Cu3SnTe4 in I-42m | PET-OMAD-S (machine-learned potential) | softest optical mode frequency at q = 0 (negative if unstable): 49.08 cm-1